fcc Cu Σ11 (113)[1-10] symmetric tilt grain boundary containing Co solute, segregation site: most compressed Cu, boundary area per solute atom = 0.85 nm²; r2SCAN (remark: this method missed its lab check); segregation energy from a substitutional site in bulk Cu (negative if bound) 0.00 eV